DFT results

Formula  Space group  Functional  Remark  Result  measured
H₅P₃O₁₀  P1̄, No. 2  r2SCAN meta-GGA  doubtful  hole mass (harmonic mean over directions) 6.325 m_e  -
ZnTe  -  PBE+D3  -  electron effective mass 0.08 m_e  electron mass 0.122 m_e (cubic)
PdTeSe  P3m1, No. 156  vdW-DF-cx  -  density of states within about 0.4 eV of the Fermi level 0.435 states/eV per atom  -
RbKBaSr₅  Amm2, No. 38  DFT (PBEsol)  -  density of states within about 0.4 eV of the Fermi level 1.244 states/eV per atom; energy of mixing from RbKBa6 and RbKSr6 in the P-6m2 structure 1.255 meV/atom  -